SnTe<sub>5</sub> (P2/m), (100) slab, 5.5 Å thick / PET-MAD-S 1.6 (machine-learned potential) / surface formation energy 0.24 J m⁻²
BeCu<sub>2</sub>Br<sub>4</sub> (I-42m), (100) slab, 8.4 Å thick / DFT (LDA) (remark: doubtful: it includes the strain energy of another functional's geometry) / surface formation energy 0.21 J m⁻²
In3PSb2 (P-3m1), (11-20) surface, 8.0 Å film / HISS (remark: doubtful: it includes the strain energy of another functional's geometry) / surface formation energy 0.48 J m⁻²
Sr2ZrMnO6 (Fm-3m), F substituting for O, 1 in 24 / DFT-HSE06 (remark: not the ground state) / calculated HOMO-LUMO gap 1.746 eV / M<sub>tot</sub> per cell 13 μ_B / highest spin moment of any atom 3.452 μ_B
ZnAlSbTe (R3m), (11-20) slab, 4.3 Å thick / DFT-HSE06 / calculated band gap 2.52 eV
HfZr4CN4 (I4mm), Nb substituting for Zr (site 3 of 4), 1 in 20 / DFT-r2SCAN / N(E) within ~0.4 eV of E<sub>F</sub> 0.279 states/eV per atom
Al<sub>2</sub>C (P6<sub>3</sub>/mmc), Pb at the Al position (Pb<sub>Al</sub>), on 1 of 36 sublattice sites / r2SCAN+SOC / substitution energy 3.18 eV
Nb3AuN (R-3m, rhombohedral), aluminum-for-gold substitution, 1 in 7 / TM (remark: doubtful: it includes the strain energy of another functional's geometry) / substitution energy 0.07 eV